cubic H₆PdRb₂ (Fm3̄m, #225) was studied in LDA+SOC, where its lowest zone-center optical phonon frequency (negative if imaginary) equals 80.75 cm^-1.
Within MACE-MPA-0 (machine-learned potential), tetragonal Co₄Fe₅Mn (P4/mmm, #123) is found to have a lowest zone-center optical phonon frequency (negative if imaginary) of 90.85 cm^-1.
Within PET-MAD-S 1.6 (machine-learned potential), Cd2AlNS2 (Cmc21) is found to have a lowest zone-center optical phonon frequency (negative if imaginary) of 53.92 cm^-1.
tetragonal La₃Mg₄Y (P4/mmm, #123) was studied in DFT-PBEsol, where its lowest zone-center optical phonon frequency (negative if imaginary) equals 59.97 cm^-1.
Within PET-OMat-S (machine-learned potential), monoclinic ordered Ge₀.₂Si₀.₈C (Cm, #8) is found to have a lowest zone-center optical phonon frequency (negative if imaginary) of 205.1 cm^-1.
rhombohedral BaClSbSr (R3m, #160) was studied in DFT-PBEsol, where its lowest zone-center optical phonon frequency (negative if imaginary) equals 75.93 cm^-1.
trigonal Bi₂O₆U (P3̄m1, #164) (+3% biaxial strain in the (0001) plane) was studied in DFT-PBEsol, where its lowest zone-center optical phonon frequency (negative if imaginary) equals 62.99 cm^-1, its one-third of the trace of the high-frequency dielectric tensor equals 7.816, its polarization-averaged long-wavelength refractive index equals 2.796 and its birefringence n∥ − n⊥ relative to the optic axis equals -0.078.
Si4Ge3Sn (Pmm2) (+4.5% biaxial strain in the (010) plane, other dimensions held) was studied in GFN1-xTB (tight binding), where its lowest zone-center optical phonon frequency (negative if imaginary) equals 58.20 cm^-1.